LDA on r²SCAN geometries run on V (space group Im-3m), slip by 1/2[11-1] on (112) (remark: not checked against measurements) finished: unstable stacking-fault energy, relaxed only along the normal = 868 mJ/m²
HSE06 run on baddeleyite-type hafnium oxide, W-for-Hf substitution (W_{Hf}), defect charge of +2 finished: distance between W and its 7th closest O neighbour = 2.19 angstrom, W–O stretching force constant for the 7th nearest O atom = -2.5 eV/Å²
r²SCAN run on C at the Cu(111)/Ta2N(0001) coincidence interface (trigonal Ta2N, Ta-terminated), areal solute density 1/0.72 nm⁻², commensurate 13:9 surface cells, θ = 13.9°, ε(Ta2N) = -1.2%, -1.2% (remark: this method missed its lab check; an idealized interface, with no sites tried inside the Ta2N; the conductor would break within itself first) finished: solute-induced change in the work of separation per solute atom in the Rice-Wang model, solute on the Cu side after fracture (negative = embrittling) = 1.72 eV, change in work of separation per unit area (solute on the Cu fracture surface) = 0.38 J/m²
rev-vdW-DF2 run on otherwise H-terminated Si(110), band of the bend of H bonded to Ge and Si (the higher in wavenumber of 2 such; one mode per cell) at the reacting site after the step GeH3* → GeH* + H2(g) (at two bonded surface atoms (Si-GeH3 and Si-H)), 1.3 nm² per periodic cell (remark: the product may have lower forms) finished: harmonic frequency = 766 cm⁻¹
PBEsol + Boltzmann transport with a constant mean free path run on Ta2Se8I (space group I422), r2SCAN structure (remark: not checked against measurements; without dispersion, so weakly bound layers or chains may lie too far apart) finished: relative resistivity change in a transverse magnetic field (orbital effect, averaged over three axes, B times mean free path of 100 T nm) = 6.3 %, relative resistivity change in a transverse magnetic field (orbital effect, averaged over three axes, B times mean free path of 1000 T nm) = 71 %, orbital Δρ/ρ (B ∥ I, three-axis average, Bℓ = 100 T nm) = 5.6 %, orbital Δρ/ρ (B ∥ I, three-axis average, Bℓ = 1000 T nm) = 69 %
DD-r²SCAN run on β-silicon nitride, Sb-for-N substitution (Sb_{N}), nitrogen site having 3 silicon neighbours, mean distance 1.74 Å, excess of spin-up over spin-down worth 1 μB at charge -3 and 0 μB at charge -4 (remark: it has rearranged away from the named sites; one charge is never the lowest (negative U); an unsure charge correction; such values missed their lab check) finished: vertical transition energy for radiative electron capture, initial charge state -3 = 0.27 eV, vertical photoionisation energy for electron release from charge state -4 = 2.11 eV, vertical emission energy for recombination of a valence band hole with the defect in charge state -4 = 4.84 eV, optical ionization energy (vertical) for hole detrapping from charge -3 = 6.68 eV
rev-vdW-DF2 run on individual nickel atom on otherwise adsorbate-free germanium (100) with rows of buckled dimers forming a p(2×2) structure, including reactions with the surface (remark: the same calculation in r2SCAN+rVV10 missed its lab check; an atom lies within the surface; it reacts with the surface, and a lower structure may well be missing; the program warned about an electronic state) finished: binding energy relative to the free atom (positive = bound) = 4.16 eV
r²SCAN run on Ru (space group P63/mmc), I2 stacking fault on (0001) (remark: not checked against measurements) finished: planar fault energy = 661 mJ/m², unrelaxed fault energy = 766 mJ/m²
HSE06 on r²SCAN geometries run on InGaZnO4 in a low-density amorphous state at 5.53 g/cm³, O atom (bonded to 2 In, 1 Ga and 1 Zn; 3.81 Å from the defect) at an O vacancy holding one H (charge -1; as H on metal; the missing O was bonded to 3 In and 1 Ga; nearest metals Zn at 1.4 Å, In at 1.8 Å, In at 2.3 Å, Ga at 3.0 Å and Ga at 3.5 Å) (remark: such values missed their lab check; a learned potential made the glass; metals trap two of the electrons, and in HSE06 such forms are almost never as stable as charge +1; includes a lasting rearrangement of the glass) finished: ¹⁷O quadrupolar coupling constant C_Q = -1.96 MHz
r²SCAN+rVV10 run on HfO2:Ce (Pca2₁, Ce on 6.25% of cation sites), (001) film, -1% biaxial strain, Hf30Ce2O64 SQS cell, homogeneous polarization switching via the tetragonal phase (remark: not checked against measurements) finished: polarization reversal barrier = 74.4 meV per formula unit, relative energy of the reversed state (initial state = 0, dopants not redistributed) = 3.3 meV per formula unit, Ps along c (ΔP/2) = 54.6 μC/cm²
rev-vdW-DF2 with HSE06 band edges run on 3C-SiC (space group F-43m), Al on Si's site, with the pure elements as reservoirs (remark: not checked against measurements) finished: defect formation energy at mid-gap = 1.33 eV, most stable charge state with the Fermi level at midgap = -1 e
PBEsol run on an α-In2Se3-type monolayer of Ga2Se3, at -4% biaxial strain, in a form that is polar, but stacked as AbBaC, on the polar form's lattice (remark: not checked against measurements; the gap closes away from the polar form, so it's sensitive to the k-mesh) finished: relative energy (polar phase set to zero) = 22.35 meV per 5-atom cell
HSE06 (relaxed in HSE06) run on H interstitial in amorphous Ga2O3, mean across sites (remark: a learned potential made the glass; not checked against measurements) finished: lowest single-hop barrier for proton transfer to another O, charge +1 = 0.68 eV, lowest single-hop barrier from metal-bound H to hydroxyl, charge state -1 = 1.39 eV
transition-state theory on optB88-vdW//r²SCAN+rVV10 (no better than guessing on published processes) run on natively oxidized Cu (modeled by Cu2O(100), 5.6 μ-OH/nm²) vs amorphous SiO2 (4.1 OH/nm²), initial uptake of trichloro(cyclopentadienyl)hafnium with no inhibitor, p_precursor = 10 Pa (remark: r2SCAN+rVV10 missed its lab check on sticking probabilities; first steps on ideal surfaces, not a film's selectivity; one patch of a glass that a learned potential made; the slab has a lower form; this approach missed its lab check on selectivity; uptake on SiO2 may be too low) finished: base-10 logarithm of the oxidized-Cu-to-SiO2 uptake rate ratio at 150 °C = 0.1, base-10 logarithm of the oxidized-Cu-to-SiO2 uptake rate ratio at 250 °C = 0.7, base-10 logarithm of the oxidized-Cu-to-SiO2 uptake rate ratio at 350 °C = 0.9
HSE06 run on substitutional F at the O site in a-InGaZnO with In:Ga:Zn = 3:2:1, at an O site with original bond lengths of 1.86 and 1.95 Å (Ga–O) and 2.15 Å (In–O) (remark: a learned potential made the glass; not checked against measurements; one site in one model; includes a lasting rearrangement of the glass) finished: V_O filling energy per ½F2 (charge 0 vacant, +1 occupied, εF at the CBM, negative if energy is released) = -5.10 eV, V_O filling energy per ½F2 (charge +2 vacant, +1 occupied, εF at the CBM, negative if energy is released) = -4.47 eV
rev-vdW-DF2 run on reaction iPr-amd* → CH3CH(CH2)NC(CH3)NCH(CH3)CH3* + H* on Al-terminated θ-CuAl2(001), iPr-amd: N,N'-diisopropylacetamidinate finished: r(C···H) of the scissile bond in the transition structure = 1.56 angstrom, transition-state imaginary-mode wavenumber with immobile slab atoms, sign dropped = 1238 cm⁻¹, total net Bader charge of the adsorbed species in the TS geometry = -1.97 e, ZPE correction to the forward barrier = -0.19 eV
HSE06 run on Cl-substitutional C in freestanding ML BiOCl (remark: the same atoms are lower as another defect; not checked against measurements) finished: formation energy when neutral (from graphite and Cl2 gas) = 7.55 eV
RPBE//rev-vdW-DF2 run on reaction Ir(Me-amd)(CO)2* + O* → Ir(CH3NC(CH3)NCH2)(CO)2* + OH* on Ir(111), Me-amd: N,N'-dimethylacetamidinate finished: reaction barrier referenced to the separately adsorbed reactants = 1.49 eV
r²SCAN+rVV10 run on hydrogenated a-SiC containing 42 atom % H (Si40C44H60 supercell), reaction Si-C + NH3 → Si-NH2 + H-C of one molecule with one Si-C bond, at one 1.91 Å bond picked as typical, with the attacked Si bonded to 4 C, and the leaving C to 1 H and 3 Si at angles of 107°, 111° and 115° to the bond, with the molecule beside it, before it reacts (remark: the glass is a bond-switching model) finished: net atomic charge on the attacked Si (Bader) = 2.72 e, Bader charge of the leaving carbon = -2.08 e, partial charge (Bader) on the molecule's N = -1.15 e, Bader effective charge of the H atom that undergoes transfer = 0.39 e
LDA on r²SCAN+rVV10 geometries run on a free-standing (112) film of 8 cation layers cut from tetragonal (P42/nmc) Hf0.5Zr0.5O2, indexed on a 3.6 × 3.6 × 5.2 Å cell, Hf and Zr in alternate planes, with 4 H2O taken up on each face per 37 Å² cell (remark: not checked against measurements; it may have no barrier to the lower form; only metastable) finished: energy above the monoclinic bulk (space group P21/c), with H2O referenced to the free molecule at 0 K = -232.7 meV per cation
transition-state theory on HSE06-D3(BJ)//r²SCAN+rVV10 run on clean Si(001)-2×1 with one Ga atom just underneath the site, reaction PH3(g) → PH2* + H* (dissociative adsorption) at the two atoms of one dimer (bare Si and bare Si), in-plane supercell area 2.36 nm² (remark: r2SCAN+rVV10 missed its lab check on barriers) finished: log10 r (r in s⁻¹ per free site), from the gas phase at 1 Torr and 1000 °C = 4.6
DD-RSH-CAM run on alpha-aluminum fluoride (space group #167), Zn-for-Al substitution (Zn_{Al}) (remark: a lower state may be missing; the host's gap may be too wide; this method missed its lab check) finished: (+/0) charge transition level above the VBM = 3.56 eV, (+/0) charge transition level below the CBM = 11.95 eV, (0/-) charge transition level above the VBM = 4.40 eV, (0/-) charge transition level below the CBM = 11.12 eV
rev-vdW-DF2 run on reaction Ni(Cp)* → Ni* + (Cp)* on Al/Ni-terminated NiAl(110) (remark: this method missed its lab check) finished: barrier height from the adsorbed reactant to the transition state = 1.74 eV
ωB97M-V/C-PCM//B3LYP-D4 run on aqueous cleavage of the Si-Si bond of SiH(OSiH3)(SiH3)-SiH3 (a cluster model of silicon's native oxide) by F⁻, explicit solvation by 3 further H2O, 1 mol dm⁻³ etchant, by an associative mechanism (remark: this method missed its lab check; no saddle was found, so a constrained structure stands in for it) finished: G(TS1) − G(separated reactants) for Si–F formation at 25 °C = 45.1 kJ mol⁻¹, free energy of the second transition state (Si–Si bond breaking) with respect to the isolated reactants at 25 °C = 56.1 kJ mol⁻¹, G(TS3, Si-O forming) − G(separated reactants) at 25 °C = 59.9 kJ mol⁻¹